Computed values

[rev-vdW-DF2] bare wurtzite ZnO(10-10), ordered monolayer of the amine C18H39N (R-NH2 → RNH2*, R = octadecyl), 4.47 molecules per nm², 3 per cell (remark: not checked against measurements): energy of reaction per attached molecule starting from the unfunctionalised substrate and the gas (negative if downhill) = -2.73 eV, area-normalised energy of reaction between the uncoated substrate and the vapour (negative when exothermic) = -12.2 eV/nm²
[HSE06 ΔSCF on r2SCAN+rVV10 geometries] a-SiO2 terminated by OSi(CH3)3 (2.1 nm⁻²) and OH (2.1 nm⁻²), surface O atom (bonded to H and Si, and to Hf of the adsorbate; donating an H bond to O; 2.7 Å below the adsorbate-free surface's top heavy atom; one of 2 alike) beside intact adsorbed HfI4, surface concentration Γ = 0.69 nm⁻² (remark: its lab check passed, but had no case like this; one small patch, and a learned potential made the glass; the surface is metastable, as it has a lower form): O 1s binding energy (referenced to the vacuum level of the adsorbate-free surface, calibrated to one measured line) = 538.04 eV, O 1s core-level shift with respect to the substrate line = 0.50 eV